Task: estimate the SevenNet-0 (machine-learned potential) result for CuSbOS (space group R3m, no. 160).
Answer: lowest ω$_{opt}$(Γ) (< 0 if imaginary) 54.61 cm-1

Task: estimate the PET-OMat-S (machine-learned potential) result for hexagonal close-packed tin.
Answer: lowest ω$_{opt}$(Γ) (< 0 if imaginary) 15.78 cm-1

Q: What does MACE-MPA-0+D3(BJ) (machine-learned potential) give for Mo2SSe2Te (space group P3m1) (+0.8% biaxial strain in the (0001) plane)?
A: The lowest ω$_{opt}$(Γ) (< 0 if imaginary) is 16.81 cm-1.

Task: estimate the DFT-LDA result for InGaPAs (space group P3m1, no. 156) (+2.4% equibiaxial strain in (0001), other strain components zero).
Answer: lowest ω$_{opt}$(Γ) (< 0 if imaginary) 55.17 cm-1

Q: What does SevenNet-l3i5 (machine-learned potential) give for CoAgSn8 (space group C222)?
A: The lowest ω$_{opt}$(Γ) (< 0 if imaginary) is 29.19 cm-1.

Q: What does Vashishta (force field) give for beta-quartz silicon dioxide ((0001) plane strained biaxially by +0.8%)?
A: The lowest ω$_{opt}$(Γ) (< 0 if imaginary) is -98.17 cm-1.

Task: estimate the PET-MAD-S 1.6 (machine-learned potential) result for Y2Al3N5 (space group Immm) (on the lattice of Y2Sc3N5).
Answer: lowest ω$_{opt}$(Γ) (< 0 if imaginary) -321.5 cm-1

Task: estimate the GGA-PBE result for NbSiC$_2$ (space group P3m1, no. 156).
Answer: lowest ω$_{opt}$(Γ) (< 0 if imaginary) 47.84 cm-1

Q: What does r2SCAN meta-GGA give for CuAu-I ordered InGaAs2 (space group P-4m2) (+0.8% biaxial strain in the (001) plane)?
A: The lowest ω$_{opt}$(Γ) (< 0 if imaginary) is 65.71 cm-1.

Task: estimate the PET-OMat-S (machine-learned potential) result for Ti4ZnSnC2 (space group P-6m2).
Answer: lowest ω$_{opt}$(Γ) (< 0 if imaginary) 78.46 cm-1

Task: estimate the GGA-PBEsol result for InAl3N4 (space group P3m1) (at 4 GPa).
Answer: lowest ω$_{opt}$(Γ) (< 0 if imaginary) 91.78 cm-1 and average high-frequency dielectric constant 5.312

Task: estimate the revPBE result for orthorhombic barium titanium oxide ((100) plane strained biaxially by -1.2%).
Answer: lowest ω$_{opt}$(Γ) (< 0 if imaginary) -134.9 cm-1

Q: What does PET-MAD-S 1.6 (machine-learned potential) give for La$_2$NF$_2$Br (space group P$\bar{6}$m2, no. 187)?
A: The lowest ω$_{opt}$(Γ) (< 0 if imaginary) is -189.7 cm-1.

Q: What does GGA-PBEsol give for Na$_2$Li$_3$F$_5$ (space group I4/mmm, no. 139)?
A: The lowest ω$_{opt}$(Γ) (< 0 if imaginary) is -107.2 cm-1 and the average high-frequency dielectric constant is 1.980.

Task: estimate the GGA-PBE result for InCuAl$_2$O$_4$ (space group P$\bar{6}$m2, no. 187) (fixed InCuGa$_2$O$_4$ cell).
Answer: lowest ω$_{opt}$(Γ) (< 0 if imaginary) 55.85 cm-1

Task: estimate the GGA-PBE result for zinc-blende silver(I) bromide ((001) plane strained biaxially by +1.5%).
Answer: lowest ω$_{opt}$(Γ) (< 0 if imaginary) 91.13 cm-1

Task: estimate the GGA-PBEsol result for Y3Sc4AlN8 (space group Pmmm).
Answer: lowest ω$_{opt}$(Γ) (< 0 if imaginary) -192.8 cm-1

Q: What does PET-OMat-S (machine-learned potential) give for Ca$_3$SiTe (space group P$\bar{6}$m2, no. 187)?
A: The lowest ω$_{opt}$(Γ) (< 0 if imaginary) is 34.63 cm-1.

Task: estimate the PET-OMat-S+D3(BJ) (machine-learned potential) result for In2AlGaSb3As (space group Amm2).
Answer: lowest ω$_{opt}$(Γ) (< 0 if imaginary) 29.71 cm-1

Task: estimate the PET-OMat-S (machine-learned potential) result for Ga$_2$Al$_2$N$_3$P (space group P3m1, no. 156).
Answer: lowest ω$_{opt}$(Γ) (< 0 if imaginary) 84.36 cm-1

Task: estimate the GGA-PBEsol result for Mg$_2$BVO$_6$ (space group R3, no. 146).
Answer: lowest ω$_{opt}$(Γ) (< 0 if imaginary) 210.4 cm-1

Q: What does PBE+D3 give for SrMg$_2$CO (space group P3m1, no. 156)?
A: The lowest ω$_{opt}$(Γ) (< 0 if imaginary) is 132.6 cm-1.

Q: What does SevenNet-0 (machine-learned potential) give for In$_4$N$_3$F$_3$ (space group C2, no. 5)?
A: The lowest ω$_{opt}$(Γ) (< 0 if imaginary) is 95.86 cm-1.

Task: estimate the PET-OMat-S (machine-learned potential) result for Pb$_8$SnSiGe$_2$ (space group I4/mmm, no. 139).
Answer: lowest ω$_{opt}$(Γ) (< 0 if imaginary) 34.13 cm-1